Crystal; Case; Functional; Remark; Result
clean C54-TiSi2(001); "N atom (bonded to 2 C and Si, and to Ti of the surface; one of 2 alike) of intact adsorbed SiH2(NEt2)2, coverage = 0.64/nm2"; RPBE ΔSCF on r2SCAN+rVV10 geometries; "not checked against measurements; the thin slab distorts; the surface is metastable, as it has a lower form; partly dissociated, with a bond stretched by over 18%"; core-level N 1s binding-energy shift (relative to N bonded to 2 C and Si in gaseous SiH2(NEt2)2, after adding the adsorbate-free surface's work function) -1.58 eV
hydroxylated monoclinic HfO2(-111), with 2.3 terminal OH and 2.3 bridging OH per nm²; "N atom (in C4H12HfN2; bonded to 2 C and Hf, and to Hf of the surface) of the adsorbed product of the step O-H* + O-Hf(NMe2)3* → (O)2Hf(NMe2)2* + HNMe2 (earlier: Hf(NMe2)4 binds at O-H and loses NMe2 as HNMe2), coverage 0.76 per nm²"; r2SCAN ΔSCF on r2SCAN+rVV10 geometries; "not checked against measurements; the product may have lower forms"; "core-level N 1s binding-energy shift (relative to N bonded to 2 C and Hf in gaseous Hf(NMe2)4) 0.10 eV; initial-state part of the N 1s shift (relative to N bonded to 2 C and Hf in gaseous Hf(NMe2)4) 1.11 eV; final-state (screening) part of the N 1s shift (relative to N bonded to 2 C and Hf in gaseous Hf(NMe2)4) -1.01 eV"
clean TiN(100) slab; "N atom (in C2H6N; bonded to 2 C, and to Ti of the surface) of the adsorbed product of the step SiMe3(NMe2) → SiMe3* + NMe2*, coverage = 0.86/nm2"; PBEsol ΔSCF on r2SCAN+rVV10 geometries; "not checked against measurements; the product may have lower forms; the hole is probably overscreened in this small cell"; core-level N 1s binding-energy shift (relative to N bonded to 2 C and Si in gaseous SiMe3(NMe2), after adding the adsorbate-free surface's work function) -2.93 eV
clean RuAl(110) slab; "N atom (in C4H12N2Si; bonded to 2 C and Si) of reacted SiH2(NMe2)2 (split into C4H12N2Si (on Al and Ru) and 2 × H (on Ru)), coverage = 1.00/nm2"; r2SCAN ΔSCF on r2SCAN+rVV10 geometries; "not checked against measurements; other products may be lower"; "core-level N 1s binding-energy shift (relative to N bonded to 2 C and Si in gaseous SiH2(NMe2)2, after adding the adsorbate-free surface's work function) -1.03 eV; initial-state part of the N 1s shift (relative to N bonded to 2 C and Si in gaseous SiH2(NMe2)2, after adding the adsorbate-free surface's work function) 1.19 eV; final-state (screening) part of the N 1s shift (relative to N bonded to 2 C and Si in gaseous SiH2(NMe2)2, after adding the adsorbate-free surface's work function) -2.22 eV"
2H-AlN; H–N complex (H_i–N_i), charge -2, atom: N with 1 N at 1.55 Å and 3 Al at 1.79 to 1.89 Å, part of the defect; r2SCAN ΔSCF; such values missed their lab check; "core-level N 1s binding-energy shift (relative to the perfect crystal) -1.51 eV; initial-state part of the N 1s shift (relative to the perfect crystal) -1.47 eV; final-state (screening) part of the N 1s shift (relative to the perfect crystal) -0.04 eV"
silanol-terminated SiO2 (α-cristobalite, (101) face) with 4.9 single ≡Si–OH sites per nm²; "N atom (in C8H18MoN2; bonded to C and Mo; accepting an H bond from O; one of 2 alike) of the adsorbed product of the step O-Mo(NtBu)2(NMe2)* + H → O-Mo(NtBu)2* + HNMe2 (earlier: Mo(NtBu)2(NMe2)2 binds at O-H and loses NMe2 as HNMe2), coverage = 0.61/nm2"; r2SCAN ΔSCF on r2SCAN+rVV10 geometries; "not checked against measurements; the product may have lower forms"; "core-level N 1s binding-energy shift (relative to N bonded to C and Mo in gaseous Mo(NtBu)2(NMe2)2) 0.76 eV; initial-state part of the N 1s shift (relative to N bonded to C and Mo in gaseous Mo(NtBu)2(NMe2)2) 1.08 eV; final-state (screening) part of the N 1s shift (relative to N bonded to C and Mo in gaseous Mo(NtBu)2(NMe2)2) -0.32 eV"
clean MgO(100) slab; N atom (bonded to 2 C and Si, and to Mg of the surface) of intact adsorbed SiMe3(NMe2), coverage = 0.71/nm2; PBEsol ΔSCF on r2SCAN+rVV10 geometries; not checked against measurements; core-level N 1s binding-energy shift (relative to N bonded to 2 C and Si in gaseous SiMe3(NMe2)) -0.05 eV
nitrided SiO2 layer on (11-20)-oriented 4H-SiC; "N atom (bonded to 3 Si at 1.76 to 1.79 Å; 1.8 Å from the defect's centre; 0.9 Å into the 4H-SiC from the interface) at a Si dangling bond (backed by two C and one N) (charge 0; spin moment 1 μB; 0.7 Å into the 4H-SiC from the interface) in a stack"; PBEsol ΔSCF on HSE06 geometries; "atoms' shifts narrowly missed their lab check; one small model of the interface; the mean of any spin-split line"; core-level N 1s binding-energy shift (relative to the same atom without the defect) -0.02 eV